First-principles data

ωB97M-V//r2SCAN+rVV10 gives the reaction O-H* + HfCpCl3 → O-Hf(C5H5)Cl2* + HCl (HfCpCl3 = trichloro(cyclopentadienyl)hafnium) on methylated amorphous SiO₂ as a model for SiOCH, with 2.8 Si–CH₃ nm⁻² and 1.4 OH nm⁻² (surface cell area 1.45 nm²) (remark: r2SCAN+rVV10 missed its lab check on barriers; one patch of a glass that a learned potential made; the slab may have a lower form) an activation energy Ea referenced to the adsorbed state of 0.61 eV and a transition-state energy referenced to the reactants at infinite separation of -0.28 eV. HSE06-D3(BJ)//r2SCAN+rVV10 gives the etch step (*Si)2(*SiF)SnF + HF(g) → (*Si)(*SiF)SnF2 + *SiH (HF breaking the Sn-Si back bond; Sn in place of the reacting Si atom) on Si(100)-(2×1), with one F on each dimer atom (1.18 nm² cell) (remark: r2SCAN+rVV10 missed its lab check on barriers) a forward barrier from the adsorbed state of 1.80 eV, a ΔE‡ measured from the separated reactants of 1.26 eV and a backward barrier of 0.93 eV. ωB97M-V//r2SCAN+rVV10 with a CCSD(T) cluster correction predicts that the etch step (*Ge)Ge(OH)3 + H2O(g) → *GeH + Ge(OH)4(g) (H2O breaking the last Ge-Ge back bond; once the site has reacted with 2 H2O) on Si0.5Ge0.5(100)-(2×1), with one H on each dimer atom (1.22 nm² cell) (remark: r2SCAN+rVV10 missed its lab check on barriers; one random arrangement of the alloy) has an activation energy Ea, referenced to the adsorbed state of 1.91 eV, an energy of the TS referenced to the separated reactants of 1.48 eV and a reverse reaction barrier with the products still adsorbed of 1.78 eV. RPBE//r2SCAN+rVV10 predicts that the reaction N-H* + Ta(NtBu)(NEt2)3 → N-Ta(NtBu)(NEt2)2* + HNEt2 (first ligand exchange) on β-Si₃N₄ (0001) surface with NH₂ and NH densities of 6.0 and 6.0 nm⁻², respectively (1.50 nm² supercell) (remark: r2SCAN+rVV10 missed its lab check on barriers) has an Ea (relative to the adsorbed state) of 2.58 eV, an apparent barrier referenced to separated reactants of 3.39 eV and a reverse activation barrier measured from the adsorbed final state of 0.38 eV.